DFT results

compound	space group	case	method	remark	strain energy [meV/atom]	avg. in-plane stress (+ = tension) [GPa]
FeRuBi2O6	R3, no. 146	+2.4% biaxial strain in the (0001) plane	MACE-MPA-0 (machine-learned potential)	not the ground state	1.792	3.010